Within r²SCAN, ZnPtO3 in R-3 is found to have a formation energy of -1.01 eV per atom. PdZn2Al in F-43m (wavelength: 633, thickness: 10) was studied in PBEsol, where its CIE b* equals 3, its CIE 1976 a,b chroma equals 3, its flat-surface solar absorptance equals 30 %, its light transmittance τ_v of a layer of thickness 10 nm under daylight illumination equals 20 %, its width of the spectral range with hyperbolic behavior equals 0.00 eV and its polarization-dependent reflectance difference (633 nm) equals 0 points. RbCu3Te3 in P63/m was studied in r²SCAN (remark: the magnetic order is undecided), where its magnetic moment per atom equals 0.13 μB/atom. Within the Bethe-Salpeter equation (on r2SCAN's bands), RbNaH2 in R-3m is found to have a S_1 exciton binding energy (BSE) of 0.929 eV, a first bright exciton energy above S_1 of 0.000 meV, a total oscillator strength of the lowest bright exciton of 6.83 per nm³, an oscillator strength of the first bright exciton along its strongest polarization direction of 10.2 per nm³ and an exciton singlet–triplet splitting of 280.7 meV.